{"compound": "NaCaYF6", "space_group": "P3", "method": "hybrid DFT (HSE06)", "calculated band gap [eV]": 9.82}
{"compound": "Rb2AgIrCl6", "space_group": "P-3m1", "method": "hybrid DFT (HSE06)", "calculated band gap [eV]": 3.48}
{"compound": "Cd3SnSe4", "space_group": "I-42m", "system": "+2% uniaxial strain along [100], other dimensions held", "method": "DFT (r2SCAN)", "calculated band gap [eV]": 1.23}
{"compound": "AsP5", "space_group": "Cm", "method": "HSE06+D3(BJ)", "calculated band gap [eV]": 0.74}
{"compound": "Sn2PbTe3", "space_group": "P6322", "method": "LAK", "calculated band gap [eV]": 0.00}
{"compound": "half-Heusler CuMgBi", "system": "at 3 GPa", "method": "HSE03", "calculated band gap [eV]": 0.00}
{"compound": "Ti3Se5Te", "space_group": "P3m1", "method": "vdW-DF-cx", "calculated band gap [eV]": 0.00}
{"compound": "ReO3-type tungstic oxide", "system": "+3.6% biaxial strain in the (111) plane", "lab value": "unstrained WO3 (P21/c): band gap = 2.6 eV", "method": "DFT (r2SCAN)", "calculated band gap [eV]": 0.81}